Simulation summary

| crystal | space group | system | expt. | method | remark | result |
|---|---|---|---|---|---|---|
| TiSSe | - | sheet, on the lattice of SnSSe | - | GGA-PBE | - | lowest optical phonon at the zone centre (negative if imaginary) -33.94 cm⁻¹ |
| AgScO₃ | Pm-3m | - | - | GGA-PBEsol | - | lowest optical phonon at the zone centre (negative if imaginary) -286.6 cm⁻¹ |
| cubic perovskite CsCaF3 | Pm-3m | +1.12% shear strain between [110] and [001] | - | GGA-PBEsol | - | lowest optical phonon at the zone centre (negative if imaginary) 83.08 cm⁻¹; mean electronic relative permittivity 2.399; long-wavelength refractive index (mean over directions) 1.549 |
| InTe | - | two-dimensional structure, +1% equibiaxial in-plane strain | - | GGA-PBE | - | lowest optical phonon at the zone centre (negative if imaginary) 31.09 cm⁻¹ |
| BiInRh₂Lu | I4mm | - | - | PET-OMat-S (machine-learned potential) | - | lowest optical phonon at the zone centre (negative if imaginary) 59.05 cm⁻¹ |
| CsGeBrI2 | P4/mmm | - | - | rev-vdW-DF2 | - | lowest optical phonon at the zone centre (negative if imaginary) -106.6 cm⁻¹ |
| NiAs-type CuSn | P6₃/mmc | -3% [0001] uniaxial strain | - | GGA-PBEsol | - | lowest optical phonon at the zone centre (negative if imaginary) 117.9 cm⁻¹ |
| NiPd₂Co | Cm | - | - | EAM (force field) | - | lowest optical phonon at the zone centre (negative if imaginary) 94.87 cm⁻¹ |
| NbScO₄ | P-4m2 | same cell size and shape as YNbO₄ | - | GGA-PBEsol | - | lowest optical phonon at the zone centre (negative if imaginary) -156.4 cm⁻¹ |
| RuZrSi₂ | Pmn2₁ | - | - | PET-OMat-S (machine-learned potential) | - | lowest optical phonon at the zone centre (negative if imaginary) 69.73 cm⁻¹ |
| Pb₃La₅Cl | P6₃/mcm | - | - | PET-OMat-S (machine-learned potential) | - | lowest optical phonon at the zone centre (negative if imaginary) 36.22 cm⁻¹ |
| CoIrBi₂O₆ | P4mm | - | - | MACE-MPA-0 (machine-learned potential) | doubtful: it relaxed to a cell whose proportions differ from the given one's by over 8% | lowest optical phonon at the zone centre (negative if imaginary) -114.4 cm⁻¹ |
| cubic SrTiO3 | Pm-3m | +1.6% biaxial strain in the (001) plane, other dimensions held | unstrained SrTiO3 (Pm-3m): electronic permittivity = 6.1 (from refractive index squared) | GGA-PBE | - | lowest optical phonon at the zone centre (negative if imaginary) -212.3 cm⁻¹; mean electronic relative permittivity 6.430 |
| SiH | P-3m1 | -2% biaxial strain in the (0001) plane | - | r2SCAN+D3(BJ) | - | lowest optical phonon at the zone centre (negative if imaginary) 413.0 cm⁻¹ |
| Ag₄Pd₃Pt₂Fe₃ | P2/m | - | - | PET-OMat-S (machine-learned potential) | not the ground state | lowest optical phonon at the zone centre (negative if imaginary) 58.65 cm⁻¹ |
| Ca3SeTe2 | P-6m2 | - | - | PET-OMat-S (machine-learned potential) | - | lowest optical phonon at the zone centre (negative if imaginary) 55.35 cm⁻¹ |
| ordered Hg₀.₅Zn₀.₅Se | R3m | - | - | PBEsol+D3(BJ) | - | lowest optical phonon at the zone centre (negative if imaginary) 24.72 cm⁻¹ |
| CaZnO2 | I41/amd | - | - | rigid-ion Morse (force field) | - | lowest optical phonon at the zone centre (negative if imaginary) -151.3 cm⁻¹ |
| CrMoN2 | Pmm2 | - | - | SevenNet-0 (machine-learned potential) | - | lowest optical phonon at the zone centre (negative if imaginary) 126.7 cm⁻¹ |
| SnMg | R-3m | - | - | r²SCAN | - | lowest optical phonon at the zone centre (negative if imaginary) 135.6 cm⁻¹ |
| ZnSnCdO₃ | Pmm2 | - | - | MACE-MPA-0 (machine-learned potential) | - | lowest optical phonon at the zone centre (negative if imaginary) 24.48 cm⁻¹ |
| ordered Ba₀.₅Ca₀.₅ZrO₃ | Amm2 | - | - | rigid-ion Morse (force field) | - | lowest optical phonon at the zone centre (negative if imaginary) -67.86 cm⁻¹ |
| ordered Cd₀.₂₅Zn₀.₇₅O | Amm2 | +3% biaxial strain parallel to (001) | - | SevenNet-l3i5+D3(BJ) (machine-learned potential) | - | lowest optical phonon at the zone centre (negative if imaginary) 57.50 cm⁻¹ |
| HfSrO₃ | R3m | - | - | GGA-PBEsol | - | lowest optical phonon at the zone centre (negative if imaginary) 10.40 cm⁻¹ |
| NiCoMoSi₆ | I4mm | - | - | SevenNet-l3i5 (machine-learned potential) | - | lowest optical phonon at the zone centre (negative if imaginary) 122.8 cm⁻¹ |
| ZrSn3S8 | R-3m | +1.6% uniaxial strain along [0001], other dimensions held | - | r2SCAN+D3(BJ)-ATM | - | lowest optical phonon at the zone centre (negative if imaginary) 23.59 cm⁻¹ |
| LiAlS2 | P3m1 | -1.5% biaxial strain in the (0001) plane | - | WC | - | lowest optical phonon at the zone centre (negative if imaginary) 71.67 cm⁻¹ |
| α-KHF2 | I4/mcm | +1.5% uniaxial strain along [100], other dimensions held | unstrained KHF2 (I4/mcm): refractive index = 1.342 (single crystal, at 589 nm, along c) | GGA-PBE | - | lowest optical phonon at the zone centre (negative if imaginary) 100.1 cm⁻¹; mean electronic relative permittivity 1.865; long-wavelength refractive index (mean over directions) 1.365 |
| PbSi₃C₄ | R3m | - | - | SevenNet-0 (machine-learned potential) | - | lowest optical phonon at the zone centre (negative if imaginary) 45.29 cm⁻¹ |
| TiSiO₄ | I-4 | - | - | rigid-ion Morse (force field) | - | lowest optical phonon at the zone centre (negative if imaginary) 80.70 cm⁻¹ |
| wurtzite CdTe | P63mc | +1% uniaxial strain along [1-100] | - | Stillinger-Weber (force field) | - | lowest optical phonon at the zone centre (negative if imaginary) 47.38 cm⁻¹ |
| ZrSe2 | P-3m1 | - | - | GFN1-xTB (tight binding) | doubtful: it relaxed to a cell whose proportions differ from the given one's by over 8% | lowest optical phonon at the zone centre (negative if imaginary) 130.2 cm⁻¹ |